First-principles data

With r2SCAN+SOC, we obtain for MgRh₂PdB (P4/mmm) a density of states N(E) averaged over approximately E_F ± 0.4 eV of 0.743 states/eV per atom.
With DFT-HSE06, we obtain for a neutral Sc antisite on the Ca site in CaScAu₄Al₂ (R3̄m) (32-atom supercell) a density of states N(E) averaged over approximately E_F ± 0.4 eV of 0.335 states/eV per atom.
Calculations on Hf₂Nb₂TaTi₃C₈ (P1) with r2SCAN+SOC yield a density of states N(E) averaged over approximately E_F ± 0.4 eV of 0.253 states/eV per atom.
Calculations on a neutral Au vacancy (next to 2 Si) in Ba₂Au₃Si (Pmm2) (24-atom supercell) with DFT-HSE06 yield a density of states N(E) averaged over approximately E_F ± 0.4 eV of 0.475 states/eV per atom.
With rVV10, we obtain for a neutral Te-on-Sn antisite in SnMoTe4 (P-6m2) (24-atom cell) a density of states N(E) averaged over approximately E_F ± 0.4 eV of 0.418 states/eV per atom.
With DFT-HSE06, we obtain for a neutral Cu antisite on the Zn site (site 1 of 3) in MgLa₂Cu₃Zn₄ (P4̄m2) (40-atom supercell) a density of states N(E) averaged over approximately E_F ± 0.4 eV of 0.608 states/eV per atom.
With DFT-HSE06, we obtain for a substitutional B impurity at the C site (site 2 of 3) in Ta₄TiC₅ (R3̄m) (substituted fraction x = 1/20) a density of states N(E) averaged over approximately E_F ± 0.4 eV of 0.252 states/eV per atom.
With HSE06+D3(BJ), we obtain for a neutral S antisite on the Te site in Hf₃S₃Se₂Te (P3m1) (36-atom supercell) a density of states N(E) averaged over approximately E_F ± 0.4 eV of 0.059 states/eV per atom.
With DFT-PBEsol, we obtain for a neutral Ti vacancy (site 1 of 3) in Ti3Cu4In (P4/mmm) (32-atom cell) a density of states N(E) averaged over approximately E_F ± 0.4 eV of 0.872 states/eV per atom, a spin polarisation of the electronic states near the Fermi level of 6.37 %, a M_tot per cell of 5.471 μ_B and a largest on-site spin moment of 0.734 μ_B.
Calculations on L12 PdCu₃ with BEEF-vdW yield a density of states N(E) averaged over approximately E_F ± 0.4 eV of 0.371 states/eV per atom.
Calculations on a substitutional Ag impurity at the Ni site (11-fold site) in Ni₅Si₂ (P2/m) (substituted fraction x = 1/20) with HISS yield a density of states N(E) averaged over approximately E_F ± 0.4 eV of 0.242 states/eV per atom.
With DFT-r2SCAN, we obtain for a neutral La vacancy in LaAu2Ge2 (P4/nmm) (40-atom cell) a density of states N(E) averaged over approximately E_F ± 0.4 eV of 0.377 states/eV per atom.
Calculations on a neutral Pt vacancy (next to 8 Al, 5 Pt and 1 Ru) in RuRhPt₂Al₄ (P4mm) (32-atom supercell) with SCAN yield a density of states N(E) averaged over approximately E_F ± 0.4 eV of 0.286 states/eV per atom.
With DFT-HSE06, we obtain for Mn substituting for Nb (5-fold site) in γ-Nb4N3 (I4/mmm) (1 in 20) a density of states N(E) averaged over approximately E_F ± 0.4 eV of 0.320 states/eV per atom, a spin polarisation of the electronic states near the Fermi level of 0.93 %, a M_tot per cell of 3.92 μ_B and a largest on-site spin moment of 4.122 μ_B.
Calculations on a neutral Al vacancy (site 1 of 2) in Co2NiCuAl4 (Amm2) (32-atom cell) with DFT (LDA) yield a density of states N(E) averaged over approximately E_F ± 0.4 eV of 0.554 states/eV per atom.
With r2SCAN-L, we obtain for Sr3Cr2O8 (R-3m) a density of states N(E) averaged over approximately E_F ± 0.4 eV of 0.385 states/eV per atom and a spin polarisation of the electronic states near the Fermi level of 99.97 %.